First-principles data

## TiSi (titanium monosilicide), (010) film, about 7 Å thick, with copper in place of the outermost silicon
HSE03 results
net moment: 0.43 μB per atom

## α-molybdenum trichloride in C2/m, sheet, 2-layer slab
PBEsol results
net moment: 0.25 μB per atom

## NiSi2 (nickel disilicide), (111) film, about 12 Å thick, with titanium in place of the outermost silicon
WC results
net moment: 0.00 μB per atom

## L10 NiPd
PBEsol results
net moment: 0.53 μB per atom